Calculated properties

Formula	Space group	System	Theory	Result	expt.
orthorhombic ordered Hg₀.₂₅Zn₀.₇₅Se₀.₂₅Te₀.₇₅	Pmm2, orthorhombic	-	DFT (LDA)	softest optical mode frequency at q = 0 (negative if unstable) 27.72 cm^-1	-
rhombohedral ordered Cd₀.₄Hg₀.₆Te	R3m, rhombohedral	-1% biaxial strain parallel to (0001)	DFT-r2SCAN	softest optical mode frequency at q = 0 (negative if unstable) 16.16 cm^-1	-
zincblende BP	F-43m, cubic	-2% biaxial strain parallel to (110)	DFT-PBEsol	softest optical mode frequency at q = 0 (negative if unstable) 826.7 cm^-1; isotropic average of the lattice thermal conductivity tensor at 300 K 596.5 W m-1 K-1; directionally averaged lattice thermal conductivity at 300 K without isotope scattering 680.9 W m-1 K-1	unstrained BP (F-43m): thermal conductivity 490 W/(m K)
W6AlGe	Pm-3	-	DFT-r2SCAN	softest optical mode frequency at q = 0 (negative if unstable) 113.6 cm^-1	-
orthorhombic TaCs₃S₂Se₂	Fmm2, orthorhombic	+2% biaxial strain parallel to (001)	DFT-PBEsol	softest optical mode frequency at q = 0 (negative if unstable) 32.26 cm^-1	-
hexagonal GaTe	-	ε_[1-100] = +2.4%, uniaxial	r2SCAN+D3(BJ)	softest optical mode frequency at q = 0 (negative if unstable) 15.59 cm^-1	-
fluorite-type In₂Au	-	ε_[110] = -0.75%, uniaxial	CHGNet 0.3.0 (machine-learned potential)	softest optical mode frequency at q = 0 (negative if unstable) 62.77 cm^-1	-
WMo2	Fd-3m	on the lattice of WCr2	SevenNet-l3i5 (machine-learned potential)	softest optical mode frequency at q = 0 (negative if unstable) 107.6 cm^-1	-